Simulation summary

A V(S) (q = 0) center in rhombohedral GaIn3S3Se3 [R3] (supercell size: 40 atoms) was studied in r2SCANh, where its calculated largest gap near EF equals 0.943 eV and its calculated energy gap between occupied and unoccupied states equals 0.943 eV.